Calculated properties

crystal & space group & system & theory & result & measured \\
\hline
orthorhombic CuCsO & Cmcm, orthorhombic & temperature: 300 & Boltzmann equation in PET-MAD, on a structure that the potential relaxed and DFT didn't & share of the lattice thermal conductivity that is tunnelling between modes at 300 K by the Boltzmann equation in a learned potential 10.81 %; share of the heat-carrying phonons' scattering that is by four-phonon collisions at 300 K by the Boltzmann equation in a learned potential 21.4 %; free path beyond which half of the heat is carried at 300 K by the Boltzmann equation in a learned potential 2.9 nm; lattice thermal conductivity along a at 300 K by the Boltzmann equation in a learned potential 0.81 W/(m K); lattice thermal conductivity along b at 300 K by the Boltzmann equation in a learned potential 0.52 W/(m K); lattice thermal conductivity along c at 300 K by the Boltzmann equation in a learned potential 1.94 W/(m K) & - \\
orthorhombic AlFeF$_5$ & Cmcm, orthorhombic & - & r²SCAN+U & density 3.60 g/cm³; energy above competing phases 15 meV/atom & - \\
monoclinic cupric molybdate & P2$_1$/c, monoclinic & - & r²SCAN+U & formation energy -1.5 eV per atom & CuMoO4 (P-1): formation enthalpy = -226.6 kcal/mol \\
monoclinic ordered Mg$_{0.25}$Zn$_{0.75}$Sb & P2$_1$, monoclinic & temperature: 600, bands: hse06, carriers: holes, doping: 19 & phonons at Γ and the response to a field (r²SCAN+rVV10) & static permittivity, as AMSET was given it 25.1; polar phonon's effective energy 17 meV & - \\
CsCl-type IrSc & - & - & DFT-PBEsol & net magnetic moment 0.0 μB per atom & - \\
tetragonal cobalt monotelluride(001) surface & P4/nmm, tetragonal & - & DFT-r2SCAN & work function 4.6 eV & - \\
Na6Cu3Ti2GeO12 & P-1 & - & derived from displacements and Berry phases for the dielectric response (r²SCAN+U) & lowest polar vibration 105 cm⁻¹ & - \\
orthorhombic Ga$_3$Co$_2$Mn$_5$V$_2$(101) surface & Immm, orthorhombic & - & DFT-r2SCAN & surface energy 2.0 J/m² & - \\